{"formula": "Hf2SbSe2", "sg": "R-3m", "xc": "r2SCAN+rVV10", "orbital-resolved DOS at E_F for Hf 5d (eV⁻¹ per Hf atom)": 0.77, "orbital-resolved DOS at E_F for Sb 5s (eV⁻¹ per Sb atom)": 0.013, "orbital-resolved DOS at E_F for Sb 5p (eV⁻¹ per Sb atom)": 0.11, "orbital-resolved DOS at E_F for Se 4p (eV⁻¹ per Se atom)": 0.14}
{"formula": "Sc4MgRh2Pd", "sg": "R-3m", "xc": "DFT (r2SCAN)", "orbital-resolved DOS at E_F for Sc 3d (eV⁻¹ per Sc atom)": 0.59, "orbital-resolved DOS at E_F for Rh 4d (eV⁻¹ per Rh atom)": 0.41, "orbital-resolved DOS at E_F for Pd 4d (eV⁻¹ per Pd atom)": 0.26}
{"formula": "VCu6Zn5", "sg": "Cmmm", "xc": "DFT (r2SCAN)", "orbital-resolved DOS at E_F for V 3d (eV⁻¹ per V atom)": 1.09, "orbital-resolved DOS at E_F for Cu 3d (eV⁻¹ per Cu atom)": 0.073, "orbital-resolved DOS at E_F for Zn 3d (eV⁻¹ per Zn atom)": 0.007}
{"formula": "Zn2Ag2Mg3P4", "sg": "P-3m1", "xc": "DFT (r2SCAN)", "orbital-resolved DOS at E_F for Ag 4d (eV⁻¹ per Ag atom)": 0.025, "orbital-resolved DOS at E_F for Zn 3d (eV⁻¹ per Zn atom)": 0.002, "orbital-resolved DOS at E_F for P 3p (eV⁻¹ per P atom)": 0.057}